Al10Sb5PAs4 (P1, triclinic) was studied in DFT-r2SCAN (remark: doubtful: it includes the strain energy of another functional's geometry), where its energy of mixing from Al5P3As2 and Al5Sb3As2 in the Imm2 structure equals 12.64 meV/atom.